crystal & symmetry & system & functional & remark & result \\
\hline
clean wurtzite ZnO(101̄0) slab & - & ordered monolayer of the phosphonic acid C12H24F3O3P (R-PO(OH)2 → RPO3H* + H*, R = 12,12,12-trifluorododecyl, H* on a surface anion), 2.98 molecules per square nanometre, with 1 in the computational cell & rev-vdW-DF2 & not checked against measurements & per-molecule reaction energy ΔEr (from the uncoated surface and gaseous reactant, ΔEr < 0 favorable) -4.12 eV; monolayer formation energy per unit area from the uncoated surface and the gas (negative if favourable) -12.3 eV/nm² \\
AlNi₃ & No. 221 & L12, pulled along [100], free to relax laterally and in shear & DFT-PBEsol & past the first instability in PBEsol & d(Ni–Ni) (most elongated Ni–Ni bond, tensile strain ε = 27.5%) 2.794 Å; d(Ni–Ni) (most elongated Ni–Ni bond, tensile strain ε = 30%) 2.828 Å; d(Ni–Ni) (most elongated Ni–Ni bond, tensile strain ε = 32.5%) 2.861 Å; d(Ni–Ni) (most elongated Ni–Ni bond, tensile strain ε = 35%) 2.896 Å; d(Ni–Ni) (most elongated Ni–Ni bond, tensile strain ε = 37.5%) 2.930 Å; d(Ni–Ni) (most elongated Ni–Ni bond, tensile strain ε = 40%) 2.965 Å \\
N on Si's site with added H near the interface of nitrided SiO2 on Si(001) & - & 4.2 Å into the Si from interface 1 & DFT-r2SCAN & one site in one model; shallow levels aren't counted & q for all EF within the Si band gap 0.00 e \\
amorphous Ga-Zn oxide (Ga:Zn = 1:5) & - & O atom (bonded to 4 Zn; 3.00 Å from the defect) at an O vacancy (charge 0; the missing O was bonded to 1 Ga and 2 Zn; nearest metals Ga at 1.5 Å, Zn at 1.5 Å, Zn at 1.8 Å, Ga at 3.1 Å and Zn at 3.2 Å) & DFT-r2SCAN & such values missed their lab check; a learned potential made the glass & C_Q(¹⁷O) -2.02 MHz; EFG asymmetry parameter η 0.18 \\